DFT results

Compound	Symmetry	Case	Method	Remark	Highest optical phonon frequency at Γ [1/cm]
ordered In$_{0.5}$Al$_{0.5}$N	R$\bar{3}$m	-	DFT-PBEsol	without LO-TO splitting	607
Co2FeAl	Fm-3m	-2% biaxial strain in the (001) plane	DFT-r2SCAN	without LO-TO splitting	376
SrAg2PbCl6	R-3	at 4.5 GPa	DFT-r2SCAN	without LO-TO splitting	259
Co2CrTe4	P-42m	-	rVV10	not the ground state; without LO-TO splitting	299
ScGa$_{4}$AlAs$_{6}$	P3m1	on the lattice of ScGa4AlP6	DFT-r2SCAN	without LO-TO splitting	418
Mg2Pb2SnS5	R3m	-	DFT-PBEsol	without LO-TO splitting	315
NaBiZr$_{2}$O$_{6}$	Imm2	-	DFT-r2SCAN	without LO-TO splitting	775
GeH3Cl	Cmc21	-	r²SCAN+D3(BJ)	without LO-TO splitting	2228
monoclinic SiAs	C2/m	-	r²SCAN+D3(BJ)	without LO-TO splitting	524
α-Ta$_{2}$C	-	+1.6% biaxial strain in the (11-20) plane	DFT-r2SCAN	without LO-TO splitting	656
Ni$_{5}$Pb	Cmmm	on the lattice of Ni5Ge	DFT-PBEsol	without LO-TO splitting	334
ordered Cs$_{0.5}$Rb$_{0.5}$Te	Pmc2$_{1}$	-2% biaxial strain in the (001) plane	DFT-PBEsol	without LO-TO splitting	164